1. interface between a-Hf₀.₆Ti₀.₄O₂ and 4H-SiC: dielectric-dependent PBE0 (remark: a learned potential made the glass) theoretical Eg of the dielectric 5.33 eV
2. SrZr0.75Sn0.25O3/LaLuO3 on LaLuO3(001): a dielectric-dependent hybrid + SOC theoretical energy gap of SrZr₀.₇₅Sn₀.₂₅O₃ 6.01 eV, theoretical energy gap of LaLuO₃ 6.56 eV
3. tetragonal Ti₅Se₄ (110) on top of tetragonal Li₂CN₂ (100): r²SCAN+rVV10 minimum atom–atom distance between film and substrate 2.23 angstrom, interface dipole 1.09 eV
4. In0.1875Al0.125Ga0.6875As/Al0.875Ga0.125As0.8125Sb0.1875 on GaAs(001): HSE06 + SOC ΔEc (Al₀.₈₇₅Ga₀.₁₂₅As₀.₈₁₂₅Sb₀.₁₈₇₅ relative to In₀.₁₈₇₅Al₀.₁₂₅Ga₀.₆₈₇₅As) 0.124 eV, ΔEv (In₀.₁₈₇₅Al₀.₁₂₅Ga₀.₆₈₇₅As relative to Al₀.₈₇₅Ga₀.₁₂₅As₀.₈₁₂₅Sb₀.₁₈₇₅) 0.157 eV, theoretical energy gap of In₀.₁₈₇₅Al₀.₁₂₅Ga₀.₆₈₇₅As 1.23 eV, theoretical energy gap of Al₀.₈₇₅Ga₀.₁₂₅As₀.₈₁₂₅Sb₀.₁₈₇₅ 1.51 eV
5. cubic Ca (100) on top of tetragonal BaWO₄ (001): r²SCAN+rVV10 minimum atom–atom distance between film and substrate 2.29 angstrom, interface dipole 0.401 eV
6. fcc Pt (111) on top of β-TeO₃ (0001): r²SCAN+rVV10 minimum atom–atom distance between film and substrate 1.96 angstrom, interface dipole -2.64 eV
7. MnCo₂Ga₈ (space group No. 65), (110)-oriented surface: r²SCAN surface energy per unit area 1.23 J m-2
8. wurtsalt ZnZrN₂: r²SCAN total magnetic moment per atom 0.00 Bohr magnetons per atom
9. ZrFe₄Si₂ (space group No. 58), (120)-oriented surface: r²SCAN surface energy per unit area 2.14 J m-2
10. Pm-3m NiAl(110) on Pnnm OsAs2(001): r²SCAN+rVV10 (remark: this method failed a lab check: work of separation) work of separation 2.80 J m-2
11. GaRu on amorphous ZrO2: r²SCAN (remark: a learned potential made the glass; this method failed a lab check: effective work function on HfO₂) effective gate work function φm,eff 4.05 eV
12. GeI2 on HfNBr: r²SCAN+rVV10 with HSE06 band edges ΔEc (GeI₂ relative to HfNBr) 0.441 eV